Computed values

Ni substituting for one Nb atom at a depth of 1.2 Å in Si-terminated NbSi2(10-12) by RPBE on rescaled rev-vdW-DF2 geometries (remark: the same calculation in rev-vdW-DF2 missed its lab check on pure metals) -> substitution energy E_sub (Ni from FM bulk Ni, Nb to bulk Nb) 0.90 eV, solute segregation energy (zero at the corresponding site 4.1 Å deep, negative where this site is more stable) -1.37 eV
Cl-for-Ru substitution at the Σ7 [-111] (321) symmetrical tilt GB of RuAl (CsCl prototype), solute coverage 1.0 atoms/nm² by RPBE (remark: not checked against measurements) -> segregation energy relative to the equivalent site in bulk RuAl (negative if bound), most stable site -1.56 eV
transition state of the gas-phase oxidative addition CuCp + Si2H6 → Cu(SiH3)2Cp, singlet pathway by ωB97X-D3(BJ) -> absolute value of the imaginary frequency 251 cm^-1, r(Cu–H) for the extra bond linking the two reactants 1.94 angstrom, Mayer bond order for the additional inter-reactant Cu-H bond 0.19, overall charge on the first reactant's atoms by Hirshfeld (stockholder) partitioning 0.03 e
hydroxylated monoclinic ZrO2(-111), with 4.5 bridging OH per nm², reaction O-H* + Ru(tmm)(CO)3 → O-Ru(CO)3(tmm·H)* (Ru(tmm)(CO)3 = tricarbonyl(trimethylenemethane)ruthenium) at a full inhibitor layer of butanethiol (bound by BuSH + OH* → C4H9S* + H2O; 3.0 per nm²), less one molecule per cell,, 1.33 nm² cell, gas at 10 Pa by transition-state theory on r2SCAN+rVV10 (remark: not checked against measurements; an unconfirmed saddle; with estimated vibrations) -> log10 of the prefactor of the reaction from the adsorbed state in s⁻¹ at 250 °C 13.7, log10(k/s⁻¹) from the adsorbed state at 250 °C -2.0
InGaZnO4 (amorphous, quench rate = 270 K/ps), O atom (neighbours Ga at 1.80 Å (which has 3 O), Zn at 1.94 Å (5 O), In at 2.11 Å (6 O); 2.75 Å from the defect) at an O vacancy (charge +1; the missing O was bonded to 1 In, 1 Ga and 2 Zn; nearest metals Ga at 1.8 Å, Zn at 2.1 Å, In at 2.3 Å, Zn at 2.7 Å and Ga at 3.5 Å) by r²SCAN (remark: a learned potential made the glass; it may ionize in a larger cell; this form is never the stable one in HSE06) -> integrated s spin density within the atom's PAW sphere 0.005 electrons, p-electron spin moment of the atom within its PAW sphere 0.073 electrons
amorphous HfOF2, reaction HfBr2* + F* + SiBr4(g) → HfBr3* + SiFBr3(g) at a top Hf atom (originally bonded to 6 F), 1.39 nm² supercell by ωB97M-V//r2SCAN+rVV10 (remark: not checked against measurements; a state may be metastable; one site of one small amorphous model) -> reaction energy of the ligand uptake step -0.18 eV
OH-for-S substitution in a free-standing octahedral (1T) SnS2 monolayer by dielectric-dependent range-separated hybrid r2SCAN (remark: depends on the cell's size; such values missed their lab check) -> (-/0) CTL above the VBM 3.06 eV, (-/0) CTL below the CBM 0.52 eV, Fermi-level position of the 0/-1 charge-state transition, with the vacuum level as zero -4.96 eV
SiOCH, modeled as methylated amorphous SiO2 with 2.8 Si-CH3 and 1.4 OH per nm², reaction Ru(C6H6)(chd) → Ru(C6H6)* + chd (with further changes of bonds; Ru(C6H6)(chd) = (benzene)(1,3-cyclohexadiene)ruthenium), surface cell area 1.45 nm² by ωB97M-V//r2SCAN+rVV10 (remark: not checked against measurements; one patch of a glass that a learned potential made; other bonds change too; the slab may have a lower form) -> overall reaction energy, separated reactants to separated products 1.25 eV